First-principles data

Within r2SCAN+rVV10, single Ru atom on freestanding 1H-WSe2 monolayer with one Se vacancy in the top Se layer (binding site reached from above the sheet) is found to have a Bader effective charge of Ru, positive for electron loss of -0.05 e, a site-projected moment of Ru (Hirshfeld scheme) of 1.77 Bohr magnetons, a N↑ − N↓ of 2 Bohr magnetons and a minimum Ru–W distance of 2.61 Å.